Calculations on Ca2Pb2Te3S [I4/mmm, #139] with hybrid DFT (HSE06) (remark: doubtful: the cell and its end members may not have kept one structure) yield an alloy formation enthalpy from the P4/mmm parent compounds CaPbTe2 and CaPbS2 of 45.19 meV/atom.